Computed values

Q: What does r2SCAN+rVV10 give for TlPaBr₆ (C2/m)?
A: The shortest Pa–Br bond length is 2.69 angstrom and the shortest Tl–Br bond length is 3.26 angstrom.

Q: What does r2SCAN give for Cd₂TeO₅ (C2/c)?
A: The shortest Te–O bond length is 1.89 angstrom and the shortest Cd–O bond length is 2.20 angstrom.